Calculated properties

monoclinic InAlMgS$_2$Te$_2$ (space group C2) | PBEsol+D3(BJ) | ΔH$_f$: -0.8 eV per atom
tetragonal Pt$_2$Hf (space group I4/mmm) | DFT (PBEsol) | lowest ω$_{opt}$(Γ) (< 0 if imaginary): 89.57 1/cm